Within DFT (r2SCAN), La3Th2Ti2N8 (space group I4mm) is found to have a mass density of 7.80 g/cc, a cohesive energy of 6.49 eV atom⁻¹ and an electronic DOS g(EF) of 0.131 per eV per atom.
nickel pyrovanadate (space group C2/m) was studied in r2SCAN+rVV10, where its E_f equals -2.05 eV atom⁻¹.
Sr3TeSe2 (space group Immm) was studied in hybrid DFT (HSE06), where its computed electronic band gap equals 2.67 eV.
Within hybrid DFT (HSE06), silver(III) oxide (space group Fdd2) is found to have a computed lowest direct bandgap of 1.96 eV.
TiW2O5(PO4)2 (space group P21) was studied in r2SCAN+U, where its atomic volume equals 13.6 A^3/atom.
A neutral O vacancy in Ag21Cu3Si7BO32 (space group R3) was studied in DFT (r2SCAN), where its change in net magnetic moment per vacancy equals -2.05 μ_B.
Within DFT (r2SCAN), the (0001) facet of Hf12C8As5 (space group P-6m2) is found to have a work function Φ of 5.72 eV.
The (10-1) surface of Bi5Ti2Ta15Nb2O54 (space group P1) was studied in DFT (r2SCAN) (remark: perhaps lowered by a distortion), where its surface energy per unit area equals 1.07 J/m2.